First-principles data

Crystal  Symmetry  Case  Method  Remark  Result
wurtzite GaN  P63mc  Be on Ga's site, charge 0, spin 1/2, about C3v symmetry  r2SCAN on HSE06 geometries  -  total beryllium spin population 0.00 electrons; total gallium spin population -0.02 electrons; total nitrogen spin population 1.02 electrons
diamond (C)  -  hydrogen–beryllium defect pair (H_i–Be_C), charge 0, spin 1/2, about Cs symmetry  PBEsol on HSE06 geometries  probably depends on the cell's size  total beryllium spin population 0.06 electrons; total carbon spin population 0.92 electrons; total hydrogen spin population 0.02 electrons
β-Ga2O3  No. 12  calcium–beryllium defect pair (CaGa–BeGa), charge -1, spin 1/2, on the Ga site with 4 O at a mean 1.84 Å and the Ga site with 6 O at a mean 2.00 Å, about C1 symmetry  PBEsol on HSE06 geometries  -  total beryllium spin population -0.01 electrons; total calcium spin population 0.00 electrons; total gallium spin population -0.01 electrons; total oxygen spin population 1.01 electrons
4H-SiC  P63mc  Be on Si's site next to S on C's site, 4H polytype, charge +1, spin 1/2, on the hexagonal site of Si and the quasi-cubic site of C, about C1 symmetry  r2SCAN on HSE06 geometries  -  total beryllium spin population 0.05 electrons; total carbon spin population 0.89 electrons; total sulfur spin population 0.02 electrons; total silicon spin population 0.03 electrons